DFT results

CrMn2C (Cmcm), (110) surface, 7.6 Å film / PBEsol (remark: doubtful) / magnetization M: 0.56 μB per atom